diamond cubic Si (space group #227), Ni-In pair (Ni_i–In_Si), spin magnetic moments of 1 and 0 μB in charge states 0 and -1, respectively, metastable in charge state 0 by DD-r2SCAN (remark: depends on the cell's size; such values missed their lab check) => emission linewidth at 0 K for electron capture by the 0 charge state 0.06 eV, PL FWHM (0 K, hole capture, initial charge -1) 0.04 eV
baddeleyite (ZrO2), Zr interstitial, total magnetic moment 1 μB for q = +3 and 0 μB for q = +2 by DD-r2SCAN (remark: such values missed their lab check) => emission linewidth at 0 K for electron capture by the +3 charge state 0.43 eV
rutile GeO2, N-on-O substitution, spin magnetic moments of 1 and 0 μB in charge states +4 and +3, respectively, metastable in charge state +3 by HISS (remark: it has rearranged away from the named sites; the same atoms are lower as another defect; one charge is never the lowest (negative U); such values missed their lab check) => emission linewidth at 0 K for electron capture by the +4 charge state 0.76 eV
4H-SiC, Zn-on-Si substitution, hexagonal Si site, net spin 2 μB at charge 0 and 1 μB at charge -1, metastable configuration at charges 0 and -1 by DD-r2SCAN (remark: the spin is unsure; such values missed their lab check) => PL FWHM (0 K, hole capture, initial charge -1) 0.33 eV
alpha-Al2O3 (space group R-3c), La on Al's site next to a vacancy of O, net spin 1 μB at charge -1 and 0 μB at charge -2 by HISS (remark: the spin is unsure; such values missed their lab check) => PL FWHM (0 K, hole capture, initial charge -2) 0.67 eV
m-HfO2, Lu-F pair (Lu_Hf–F_O), at the O site with 3 Hf neighbors (average distance 2.08 Å), spin moment 0 μB in the 0 charge state and 1 μB in the -1 charge state by DFT (r2SCAN) (remark: depends on the cell's size; one charge would lose its carrier to a band; the host also self-traps holes; such values missed their lab check) => PL FWHM (0 K, hole capture, initial charge -1) 0.53 eV
wurtzite AlN (space group #186), Os-on-Al substitution, total magnetic moment 2 μB for q = +3 and 1 μB for q = +2 by HISS (remark: such values missed their lab check) => emission linewidth at 0 K for electron capture by the +3 charge state 0.48 eV
beta-Si3N4, Si-Mg pair (Si_N–Mg_Si), at the N site with 3 Si neighbors (average distance 1.74 Å), spin moment 1 μB in the -2 charge state and 0 μB in the -3 charge state by DD-r2SCAN (remark: the pair isn't bound at some charges; such values missed their lab check) => emission linewidth at 0 K for electron capture by the -2 charge state 0.53 eV, PL FWHM (0 K, hole capture, initial charge -3) 0.58 eV
alpha-quartz SiO2, K-C pair (K_i–C_O), total magnetic moment 1 μB for q = 0 and 0 μB for q = -1 by HISS (remark: such values missed their lab check) => emission linewidth at 0 K for electron capture by the 0 charge state 0.70 eV, PL FWHM (0 K, hole capture, initial charge -1) 0.71 eV
rutile SnO2, Rh-on-Sn substitution, total magnetic moment 1 μB for q = 0 and 0 μB for q = -1 by hybrid DFT (HSE06) (remark: such values missed their lab check) => PL FWHM (0 K, hole capture, initial charge -1) 0.50 eV
h-BN (space group #194), H interstitial, total magnetic moment 1 μB for q = 0 and 0 μB for q = -1 by hybrid DFT (HSE06) (remark: one charge is never the lowest (negative U); such values missed their lab check) => emission linewidth at 0 K for electron capture by the 0 charge state 0.68 eV, PL FWHM (0 K, hole capture, initial charge -1) 0.52 eV
wurtzite GaN (space group P63mc), Mn on Ga's site next to S on N's site, net spin 3 μB at charge +2 and 4 μB at charge +1 by DD-r2SCAN (remark: the pair isn't bound at some charges; such values missed their lab check) => emission linewidth at 0 K for electron capture by the +2 charge state 0.43 eV